| Formula | Space group | Method | Formation energy [eV/atom] |
|---|---|---|---|
| Al5As6Ga2InSb2 | Pm | PET-MAD-S 1.6 (machine-learned potential) | -0.44 |